Calculated properties

Formula  System  Theory  Remark  Result
(2×1) Si(001) with H termination everywhere else  band of the rock of SiH3 bonded to Ge (2 modes per cell) at the reacting site after the step SiH4(g) → SiH3* + H* (at the two atoms of one dimer (bare Ge and bare Ge)), simulation cell of 2.4 nm²  r²SCAN+rVV10  the product may have lower forms  intensity-weighted average harmonic wavenumber 507 1/cm; harmonic freq. (deuterated, H → D) 379 1/cm
low-cristobalite SiO2(101) (single-silanol coverage: 4.9 nm⁻²)  band of the Si-O stretch of OH bonded to Hf and Si (mixed with the motion of the slab's own bonds; one mode per cell) at the reacting site after the step O-HfCl3* + NH3 → O-HfCl2(NH2)* + HCl (earlier: HfCl4 binds at O-H and loses Cl as HCl), simulation cell of 1.6 nm²  PBEsol  such values missed their lab check in r2SCAN+rVV10; the product may have lower forms  wave number (harmonic) 815 1/cm
wurtzite AlN  H_i–N_i, charge 0, C1 symmetry, local vibrational mode: the 2nd highest of 4, a bend or wag of H across its bond to N  RPBE at r²SCAN's lattice  -  wave number within the harmonic approximation 1449 1/cm
beta-Si3N4  C_Si–Ti_Si, charge 0, Cs symmetry, local vibrational mode: the highest of 2, in a phonon gap  RPBE at r²SCAN's lattice  its lab check passed, but had no case like this; may lie within the host's longitudinal optical band  wave number within the harmonic approximation 749 1/cm
4H-SiC  C_i–C_i, 4H polytype, charge 0, Cs symmetry, local vibrational mode: the 3rd highest of 7, mainly a stretch of C-C  RPBE at r²SCAN's lattice  -  wave number within the harmonic approximation 1312 1/cm
α-Al2O3(0001) (hydroxylated, bridging OH: 15.3 nm⁻²)  band of the O-H stretch of hydrogen-bonded OH bonded to two Al and Hf (2 modes per cell) at the reacting site before the step O-H* + O-HfCl3* → (O)2HfCl2* + HCl (earlier: HfCl4 binds at O-H and loses Cl as HCl), simulation cell of 1.4 nm²  rev-vdW-DF2  such values missed their lab check in r2SCAN+rVV10  intensity-weighted average harmonic wavenumber 3208 1/cm
monoclinic HfO2  C_O, charge +3, at a 3-fold site of O, C1 symmetry, local vibrational mode: the highest of 2  r2SCAN  its lab check passed, but had no case like this  wave number within the harmonic approximation 1031 1/cm; vibrational frequency in the harmonic approximation with the defect's C labelled as ¹³C rather than ¹²C 1006 1/cm; harmonic vibrational frequency with ¹⁸O substituted for ¹⁶O at an O site 1.39 Å from the defect C atom 1014 1/cm